First-principles data

Calculations on SiCl₃F on the Si-terminated IrSi(011) surface (axes b < a < c) with detailed balance with unit sticking on optB88-vdW//rev-vdW-DF2 (remark: the same calculation in rev-vdW-DF2 missed its lab check on binding energies) yield a base-10 logarithm of the desorption rate constant in s⁻¹ at 200 °C of 11.0, a base-10 logarithm of the desorption rate constant in s⁻¹ at 300 °C of 11.8 and a base-10 logarithm of the desorption rate constant in s⁻¹ at 400 °C of 12.3.

Calculations on the Σ9(771)/(5̄5̄7)[11̄0] asymmetric tilt GB in fcc Ag with LAK + Landauer transport (remark: the same calculation in r2SCAN missed its lab check; a lower structure may exist) yield an ASR (area-specific resistance) of 0.198 fΩ m², a 1 − T̄ for electrons incident from the (771) grain (T̄ = mean transmission probability) of 16.7 %, a 1 − T̄ for electrons incident from the (5̄5̄7) grain (T̄ = mean transmission probability) of 13.2 % and a conductance per area from the Landauer formula of 0.7538 ×10¹⁵ S/m².

Calculations on the reaction H2O2* → 2 OH* on Ir(111) with optB88-vdW//rev-vdW-DF2 (remark: the same calculation in rev-vdW-DF2 missed its lab check) yield a barrier height from the adsorbed reactant to the transition state of 0.07 eV and an ETS relative to the gas-phase reactant of -0.60 eV.

With HISS, we obtain for a near-interface C dangling bond with three Si back-bonds at Al₂O₃/4H-SiC(0001) (1.0 Å into the 4H-SiC from interface 2, the C face, (000-1), of 4H-SiC against Al2O3, total charge +1, reaction: among the atoms of C-H + H in a bond of the channel, a step that breaks C-Si, C-H and Si-H and forms C-H, C-Si and O-Al) (remark: one path at one site in one model; a more direct path may be much lower; the same calculation in HSE06 missed its lab check) an energy barrier from the initial state to the transition state of 1.23 eV and an energy of the transition state relative to the final state of 0.71 eV.

Calculations on scission of surface-bound CCN into surface-bound CN and a carbon adatom on the Al termination of Al₃Ti(110) with harmonic transition-state theory on optB88-vdW//rev-vdW-DF2 (remark: the same calculation in rev-vdW-DF2 missed its lab check on barriers; a much lower path may exist) yield a log10 of the forward rate constant in s⁻¹ at 200 °C of -6.8, a log10 of the forward rate constant in s⁻¹ at 300 °C of -3.3, a log10 of the forward rate constant in s⁻¹ at 400 °C of -0.9 and a log₁₀(k_−1/s⁻¹), reverse step, per site with θ = 1 for each reacting adsorbate, T = 300 °C of 6.7.

Calculations on an O atom (neighbours Ga at 1.93 Å (which has 5 O), Zn at 2.04 Å (4 O), Zn at 2.08 Å (5 O), In at 2.21 Å (6 O)) in amorphous oxide with a metal composition of In:Ga:Zn = 5:1:3 (melt-quench model no. 3, without defects, 1 eV smearing, energy calibration from the experimental ZnO peak position) with r²SCAN with a full core hole (remark: such values missed their lab check; a learned potential made the glass) yield an onset energy of the oxygen K-edge NEXAFS spectrum at the 0.25 Mb level of 531.73 eV, an intensity-weighted mean energy of the O K-edge absorption (528–548 eV) of 538.83 eV, an O K-edge NEXAFS peak position (1st of 3) of 533.8 eV, an absorption peak position E_peak at the O K edge (peak 2 of 3) of 537.2 eV and an O K-edge absorption peak energy (3rd of 3 peaks) of 541.2 eV.

With transition-state theory on ωB97M-V//r²SCAN+rVV10, we obtain for (1,3-cyclohexadiene)(p-cymene)ruthenium adsorbed on a full inhibitor layer of (dimethylamino)trimethylsilane (bound by SiMe3(NMe2) + H* → SiC3H9* + C2H7N; 2.8 per nm²), less one molecule per cell, on amorphous SiO2 with 4.1 OH per nm² (1.45 nm² cell, gas at 10 Pa) (remark: not checked against measurements; one patch of a glass that a learned potential made; the slab has a lower form; with estimated vibrations) a log10 of the equilibrium site occupancy (fraction of sites) by the intact molecule at 250 °C, neglecting reactions of -5.7.

Calculations on an O atom (bonded to 1 In and 2 Ga; 3.16 Å from the defect) at interstitial H (charge -1; as a hydroxyl; nearest metals Ga at 2.4 Å, Ga at 2.4 Å, In at 2.5 Å, In at 2.6 Å and Ga at 3.0 Å) in a-In-Ga-O (cation ratio In:Ga = 1:5) with DFT (r2SCAN) (remark: not checked against measurements; a learned potential made the glass; metals trap two of the electrons, and in HSE06 such forms are almost never as stable as charge +1; without the cell's charged background, about 0.2 eV higher per unit of positive charge; with the core hole its sign may differ) yield an initial-state O 1s core-level binding energy shift relative to the O average in the defect-free film of -0.44 eV and an initial-state chemical shift of the O 1s XPS binding energy from the same atom's defect-free value of 0.05 eV.

Calculations on an S atom (bonded to H and C, and to Al of the surface) of intact adsorbed EtSH on a-Al₂O₃ with F coverage of 7.2 nm⁻² (coverage 0.90 × 10¹⁴ cm⁻²) with PBEsol ΔSCF on r²SCAN+rVV10 geometries (remark: not checked against measurements; one small patch, and a learned potential made the glass; the surface is metastable, as it has a lower form; a bond of the surface opens) yield a S 2p3/2 core-electron binding energy shift (ΔCEBE) relative to S bonded to H and C in the free ethanethiol molecule of 1.26 eV.

Calculations on 4-layer WSe₂ with AbA CaC AbA BcB stacking (stacking written from the bottom layer up, anion sites capitalized) with DFT (LDA) (remark: not checked against measurements; the LDA lacks long-range dispersion) yield an interlayer adhesion energy per interface of 12.45 meV/Å².

Calculations on the reaction Si-H* + Ru(PhEt)(Et-chd) → Si-Ru(Et-chd)(PhEt·H)* (Ru(PhEt)(Et-chd) = (1-ethyl-1,4-cyclohexadiene)(ethylbenzene)ruthenium) on Si(100)-(2×1):H with one H per dimer atom (1.18 nm² supercell) with optB88-vdW//r²SCAN+rVV10 (remark: r2SCAN+rVV10 missed its lab check on barriers; a higher saddle may lie on the way; a lower path may exist; crowded by its periodic images) yield an Ea from the adsorbed state of 1.15 eV and a transition-state energy relative to the separated reactants of 0.28 eV.

Calculations on a Ga atom (neighbours O at 1.74, 1.76 and 1.78 Å; nearest metal Ga at 3.07 Å; 2.49 Å from the defect) at an O vacancy (charge +2; the missing O was bonded to 1 In, 1 Ga and 1 Zn; nearest metals Zn at 2.2 Å, Ga at 2.5 Å, In at 2.7 Å, Ga at 3.2 Å and In at 3.4 Å) in a-InGaZnO₄ (cooling rate 3 K/ps) with HSE06 ΔSCF on r²SCAN geometries (remark: not checked against measurements; a learned potential made the glass; without the cell's charged background, about 0.2 eV higher per unit of positive charge) yield a Ga 2p BE shift vs. mean Ga BE of the defect-free film of 1.06 eV.

With harmonic transition-state theory on r²SCAN+rVV10//rev-vdW-DF2, we obtain for BC* dissociation into B* and C* on Mo(110) (remark: the same calculation in rev-vdW-DF2 missed its lab check on barriers) a log10 of the forward rate constant in s⁻¹ at 200 °C of 0.4, a log10 of the forward rate constant in s⁻¹ at 300 °C of 2.7, a log10 of the forward rate constant in s⁻¹ at 400 °C of 4.3 and a log₁₀(k_−1/s⁻¹), reverse step, per site with θ = 1 for each reacting adsorbate, T = 300 °C of 5.4.

With r²SCAN+rVV10, we obtain for threefold-coordinated Si atom bonded to two Si and one O, close to the interface of HfO₂/SiO₂ on Si(001) (0.5 Å into the Si from interface 4, the lower (001) face of Si against SiO2, total charge 0, reaction: Si-H + NH3 → Si-NH2 + H2) (remark: one path at one site in one model; the products have a lower arrangement; not checked against measurements) a relative energy of the final state (zero = neutral passivated site alone + NH₃ gas) of -0.14 eV.

With r²SCAN-D4//PBE0-D3(BJ), we obtain for the gas-phase reaction Hf(SiMe3)(OMe)3 → Hf(OMe)3 + SiMe3 (remark: not checked against measurements) a bond dissociation enthalpy (BDE) at 298 K of 241.6 kJ mol⁻¹.

With PW6B95-D3(BJ)//ωB97X-D3(BJ), we obtain for the oxidative addition reaction Co(CH₂CHCH₂)(CO)₂ + SiH₄ → CoH(CH₂CHCH₂)(SiH₃)(CO)₂ in the gas phase (remark: the same calculation in ωB97M-V missed its lab check on transition metals' reaction enthalpies; the bond is only partly broken in the product) an enthalpy of reaction at 298 K of -17.1 kJ mol⁻¹.

With RPBE//rev-vdW-DF2, we obtain for the surface reaction Al(CH₃)₃_ads → Al(CH₃)₂_ads + CH₃_ads at the Al-terminated (001) surface of θ-CuAl₂ (remark: this method puts whole depositions too far uphill) a reaction energy with each species adsorbed separately of -0.09 eV.

Calculations on the reaction Ru(Cp)* + O* → Ru(cyclo[CCHCHCHCH])* + OH* on Ru(0001) with r²SCAN+rVV10//rev-vdW-DF2 (remark: the same calculation in rev-vdW-DF2 missed its lab check) yield an activation barrier with respect to the separately adsorbed reactants of 1.90 eV.

With r²SCAN on HSE06 geometries, we obtain for a Cu-for-Si substitution in 4H-carborundum (4H polytype, charge -1, spin 1, on the hexagonal site of Si, about C3v symmetry, nucleus: Cu with 4 C at 2.00 to 2.03 Å, part of the defect and with the most spin) (remark: not checked against measurements; not fully relaxed) a nuclear quadrupole coupling constant e²qQ/h of ⁶³Cu of 70.2 MHz.

Calculations on gaseous Mo(SiH3)F5 (name: pentafluoro(silyl)molybdenum) with ωB97X-D3(BJ) yield a Mo-Si internuclear distance of 2.533 Å, a minimum Mo–F distance between central atom and ligand of 1.835 Å, a maximum centre-to-ligand Mo–F distance of 1.859 Å, a F-Mo-F bond angle (min.) of 81 °, a maximum F–Mo–F valence angle of 146 ° and a minimum F-Mo-Si angle of 72 °.

With rev-vdW-DF2, we obtain for orthorhombic iridium(VI) fluoride (remark: open d shells are described poorly without a U; only collinear orders in a small cell were searched) a total magnetic moment per formula unit of 0.00 μ_B and a largest atom-resolved magnetic moment of 1.62 μ_B.

With detailed balance with unit sticking on rev-vdW-DF2, we obtain for CH3NH2 adsorbed on Sc/Si-terminated ScSi(010) (axes c < a < b) (remark: this method missed its lab check on binding energies; the program warned about an electronic state) a base-10 logarithm of the desorption rate constant in s⁻¹ at 200 °C of 4.4, a base-10 logarithm of the desorption rate constant in s⁻¹ at 300 °C of 6.4 and a base-10 logarithm of the desorption rate constant in s⁻¹ at 400 °C of 7.7.

Calculations on gaseous TaF4(NHMe) (name: tetrafluoro(methylamido)tantalum) with ωB97X-D3(BJ) yield a maximum bond angle θ(F-Ta-N) of 118 °.

Calculations on an N vacancy near the interface of Si2N2O on Si(001) (0.2 Å into the Si from interface 1, total charge +2, reaction: H in the N vacancy → the vacancy + H on a nearby anion) with HSE06 + transition-state theory with a kT/h prefactor (remark: one path at one site in one model; not checked against measurements) yield a log10(k_forward [s⁻¹]), ZPE included, at 125 °C of -14.2, a log10(k_forward [s⁻¹]), ZPE included, at 400 °C of -2.9, a decadic logarithm of the ZPVE-corrected rate constant of the reverse reaction in s⁻¹ at 125 °C of -7.7 and a decadic logarithm of the ZPVE-corrected rate constant of the reverse reaction in s⁻¹ at 400 °C of 0.9.

Calculations on the etch step *Hf + *OH + HF(g) → *Hf-F + H2O(g) (HF turning OH into H2O) on hydroxylated monoclinic HfO2(001), with 7.6 bridging OH per nm² (1.06 nm² cell) with r²SCAN+rVV10 yield a q_Bader(O, reacting atom) at the TS of -1.34 e, a q_Bader(F, reacting atom) at the TS of -0.78 e and a q_Bader(H, reacting atom) at the TS of 0.69 e.

With DFT (PBEsol), we obtain for the superlattice intrinsic stacking fault on (1 1 1) with displacement vector 1/3[-1 -1 2] in L12 Al3Li (remark: not checked against measurements) a stacking fault energy of 0.109 J/m².

With HSE06 + Boltzmann transport with a constant relaxation time, we obtain for Au2ScAl (Fm-3m) (r2SCAN structure) (remark: the same calculation in r2SCAN missed its lab check on Hall coefficients for a constant mean free path) an ordinary RH (295 K, B → 0) of 0.188 ×10⁻¹⁰ m³/C.

With rev-vdW-DF2//PBE0-D3(BJ), we obtain for the gas-phase reaction SiH3Cl → SiH2Cl + H (remark: not checked against measurements) a reaction enthalpy at 298 K of 371.9 kJ mol⁻¹.

With r²SCAN+rVV10 on r²SCAN geometries, we obtain for sodium interstitial in amorphous Ta₂O₅ (net charge +1, mean of the cells) (remark: not checked against measurements; a learned potential made the glass) an energy barrier to migrate 10 Å from the most stable site of 1.52 eV.

With B3LYP-D4/C-PCM with 12 explicit outer waters, we obtain for the [Pt(OH)₃(H₂O)₃]⁺ cation in water (singlet state, octahedral geometry) an average Pt–OH bond length of 1.984 Å, a mean Pt–O(water) bond distance of 2.064 Å, an average hydrogen-bond number ⟨NHB⟩ (donor: solute, acceptor: outer waters) of 8 and an average number of hydrogen bonds accepted from outer-sphere water molecules of 5.

With DD-PBE0 on HSE06 geometries, we obtain for a Ge-for-N substitution in beta-trisilicon tetranitride (charge -2, spin 1/2, on the N site with 3 Si at a mean 1.74 Å, about Cs symmetry, nucleus: N with 3 Si at 1.67 to 1.83 Å, 1.83 Å from the atom with the most spin, mean of 2 alike) (remark: this charge is never the stable one) a ¹⁴N isotropic hyperfine coupling constant of 65.8 MHz, a dipolar hyperfine coupling T of ¹⁴N (A∥ = A_iso + 2T) of 3.76 MHz, a CQ(¹⁴N) of -1.80 MHz and a spin density integrated over the atom's Voronoi cell of 0.101 electrons.

Calculations on wurtzite GaN with Mg on 8.33% of the cation sites and Ti on 8.33% of the cation sites (stress-free, one quasi-random Ga40Mg4Ti4N48 cell) with r²SCAN+rVV10 yield an effective coordination of Ga atoms of 4.0, an average bond distance of Ga to its bonded neighbors of 1.945 Å, an effective coordination of Mg atoms of 4.0, an average bond distance of Mg to its bonded neighbors of 2.045 Å, an effective coordination of Ti atoms of 4.0 and an average bond distance of Ti to its bonded neighbors of 1.928 Å.